First-principles data

compound	case	functional	remark	per-cell infrared absorption intensity for light polarized normal to the surface [km/mol]
amorphous SiO2 with 4.1 OH per nm²	band of the Si-O stretch of O bonded to Hf and Si (mixed with the Si-O stretch of OH bonded to Si; antisymmetric Hf-O stretch of O bonded to Hf and Si; the lower in wavenumber of 2 such; one mode per cell) at the reacting site after the step O-H* + O-HfCl3* → (O)2HfCl2* + HCl (earlier: HfCl4 binds at O-H and loses Cl as HCl), 1.5 nm² cell	DFT (PBEsol)	not checked against measurements; one small patch, and a learned potential made the glass; the product may have lower forms	3.8